Computed values

crystal  space group  functional  computed smallest vertical gap minus fundamental gap at the TASK level [eV]
HgGa2Si4Se2  P6_3/mmc  TASK  0.28
SnTa2TeO10  P1  TASK  0.15
ZnSnO2  Cmc21  TASK  0.39
AgScHfO4  Pnma  TASK  0.22
Ba2Sn4Te5Se  P-3m1  TASK  0.00
YSb3Se6  P2_1/c  TASK  0.06
AgZnPS4  I-4  TASK  0.00
BaSr2SnS4  Cm  TASK  0.00
AgGaSi2P4  I-42m  TASK  0.41
Ti2SnO6  P321  TASK  0.13
CdSc2O4  Pnma  TASK  0.00
tetragonal platinum monosulfide  -  TASK  0.00